Calculated properties

hybrid DFT (HSE06) run on Ta3I4Cl3 (Pa-3) finished: calculated E_g (direct) = 1.72 eV
DFT (r2SCAN) run on Na2SiAs2 (Ibam) finished: density = 3.11 g/cm3, cohesive energy (E_coh) = 2.99 eV per atom